Calculations on Pb₃Sn₂S₃Se₂ (R3m, rhombohedral) with revPBE0+SOC yield a calculated direct band gap of 1.308 eV.